{"compound": "barium platinum germanide BaPtGe3", "space_group": "No. 107", "method": "PBEsol + SOC", "intrinsic resistivity at 300 K [uOhm cm]": 21.0}
{"compound": "platinum antimonide Pt7Sb", "space_group": "No. 225", "method": "DFT (r2SCAN)", "intrinsic resistivity at 300 K [uOhm cm]": 57.0}
{"compound": "vanadium carbide V2C", "space_group": "No. 60", "method": "DFT (r2SCAN)", "intrinsic resistivity at 300 K [uOhm cm]": 50.0}
{"compound": "barium magnesium germanide BaMg2Ge2", "space_group": "No. 139", "method": "DFT (r2SCAN)", "intrinsic resistivity at 300 K [uOhm cm]": 66.0}
{"compound": "Hf6CoBi2 intermetallic", "space_group": "No. 189", "method": "DFT (r2SCAN)", "intrinsic resistivity at 300 K [uOhm cm]": 80.0}
{"compound": "Ti2Ta2In intermetallic", "space_group": "No. 139", "method": "PBEsol + SOC", "intrinsic resistivity at 300 K [uOhm cm]": 30.0}
{"compound": "MgGa intermetallic", "space_group": "No. 88", "method": "DFT (r2SCAN)", "intrinsic resistivity at 300 K [uOhm cm]": 23.0}
{"compound": "VWMo2 intermetallic", "space_group": "No. 225", "method": "DFT (r2SCAN)", "intrinsic resistivity at 300 K [uOhm cm]": 4.3}